crystal & functional & remark & activation energy relative to the separately adsorbed reactants [eV] \\
\hline
reaction Ir(CH2CHCHCH2)(Cp)* + H* → Ir(CH2CHCHCH2)* + CpH* on Ir(100) & RPBE//rev-vdW-DF2 & the path may rise further; only an estimate, as no saddle converged & 0.66 \\